We ran PBE0 on Sc2Si3N4O3 in P-421m and found that its computed VBM–CBM gap is 4.4 eV.

We ran mBJ on BaBiHfNaO<sub>6</sub> in I-4m2, No. 119 and found that its computed VBM–CBM gap is 2.7 eV.

When GaB2N3 in Fmm2 is calculated with r²SCAN+rVV10, the computed VBM–CBM gap is 3.3 eV.

We ran vdW-DF on InNi<sub>2</sub>Sb in Pmm2, No. 25 (under an applied pressure of 4 GPa) and found that its computed VBM–CBM gap is 0.0 eV.